Calculated properties

Compound  Space group  Case  Functional  Result
AgPN2  I-42d  electrons as charge carriers  HSE06 with spin–orbit coupling  Seebeck coefficient at 600 K (doping 1e+18 per cm³) -493 μV/K; Seebeck coefficient at 600 K (doping 1e+19 per cm³) -298 μV/K; Seebeck coefficient at 600 K (doping 1e+20 per cm³) -125 μV/K
PtCaTeO6  P312  for T = 300 K  r²SCAN  median speed (heat carriers along the best direction) 2.4 km/s; median lifetime (heat carriers along the best direction) 16 ps